PET-MAD, on structures that it relaxed and DFT didn't run on CaOs2B2 (Fddd), (111)-oriented surface (remark: on (111), nearest to B and Os) finished: barrier to splitting gaseous N2 by a learned potential, which relaxed the structures = 0.06 eV, barrier to splitting adsorbed N2 by a learned potential, which relaxed the structures = 1.72 eV, transition-state energy for splitting N2 by a learned potential, which relaxed the structures = 0.06 eV, energy of N2's fragments side by side by a learned potential, which relaxed the structures = -1.79 eV